{"compound": "orthorhombic nickel aluminum boride Ni3Al2B2", "space_group": "Cmmm", "method": "r²SCAN", "colour parameter L*": 71, "CIE a*": -3, "CIE 1976 b* coordinate": -2, "C* (CIELAB color)": 3}
{"compound": "orthorhombic intermetallic CeRh2Sn", "space_group": "Amm2", "method": "r²SCAN", "unscreened Drude plasma energy [eV]": 1.57, "minimum unscreened ħω_p over polarizations [eV]": 1.30, "lowest bulk plasmon energy [eV]": 10.50, "solar absorptance of an opaque sample [%]": 43, "visible light transmittance of a 10 nm film [%]": 14, "width of the hyperbolic frequency range [eV]": 0.00}